orthorhombic WLa2O6 [Pmn21], F atom occupying an O lattice site (FO), Wyckoff site 2a, x = 0, y = 0.01, z = 0.54; DFT-HSE06 (remark: further charges may be stable); trap level Et − Ev (+/0): 3.75 eV; donor ionization energy (+/0): 0.59 eV
monoclinic Mg6SeS5 [C2/m], S self-interstitial (S_i); DFT-HSE06 (remark: further charges may be stable); trap level Et − Ev (0/2-): 3.49 eV; trap depth Ec − Et (0/2-): 0.05 eV
orthorhombic CuBSe2 [Pna21], Si atom occupying a B lattice site (SiB); DFT-HSE06; trap level Et − Ev (+/-): 1.41 eV; trap depth Ec − Et (+/-): 1.20 eV
AlN, Sc–Li defect pair (ScAl–LiAl); PBE0; trap level Et − Ev (+/0): 0.80 eV; acceptor ionization energy (0/-): 1.49 eV; trap level Et − Ev (-/2-): 2.13 eV